* orthorhombic silver sulfide (Cmcm), -0.8% biaxial strain in the (001) plane: PBEsol lattice constant a 4.615 Å, lattice constant b 6.890 Å, lattice constant c 7.301 Å, density 7.090 g/cm³, mean distance to the nearest neighbour 2.416 Å, shortest distance from S to its first shell of neighbours 2.397 Å; vs expt.: unstrained Ag2S (P21/c): density = 7 g/cm³